DFT results

PbMgMnCl6 (P-31c) by r2SCAN+U+rVV10 -> electron mass (in the ab plane) 1.6 m_e, electron mass (along c) 0.94 m_e
AuGeAs2 (I-42d) by r2SCAN -> calculated band gap with spin-orbit coupling 0.00 eV